Y5LaAs6 in #12, +1% (010) biaxial strain by PET-MAD-S 1.6 (machine-learned potential) -> volume 25.8 Å³ per atom
Ba2Ag6In in P-3m1 by DFT (r2SCAN) -> volume 25.0 Å³ per atom
YMn2B2 in I4/mmm by MACE-MPA-0 (machine-learned potential) -> volume 12.1 Å³ per atom
IrLaCa2 in #63 by hybrid DFT (HSE06) -> volume 32.1 Å³ per atom